CdAlBiTe in R3m was studied in r²SCAN, where its ion-clamped dielectric constant (r²SCAN) equals 11.46.
AsBaHZn in P4/nmm, #129 was studied in r²SCAN, where its ion-clamped dielectric constant (r²SCAN) equals 8.17.
Within r²SCAN, Ge3Os2 in P-4c2, #116 is found to have an ion-clamped dielectric constant (r²SCAN) of 20.96.
BaGaNdO4 in P2_12_12_1, #19 was studied in r²SCAN, where its ion-clamped dielectric constant (r²SCAN) equals 4.08.
Within r²SCAN, Zr2(PO4)2(SO4) (zirconium phosphate sulfate) in Pc, #7 is found to have an ion-clamped dielectric constant (r²SCAN) of 2.90.
MgCd7Se8 in F-43m was studied in r²SCAN, where its ion-clamped dielectric constant (r²SCAN) equals 6.12.
Within r²SCAN, SrBi2Nb2O9 in Cmc21 is found to have an ion-clamped dielectric constant (r²SCAN) of 5.54.
Within r²SCAN, Ca2STe in R3m, #160 is found to have an ion-clamped dielectric constant (r²SCAN) of 3.82.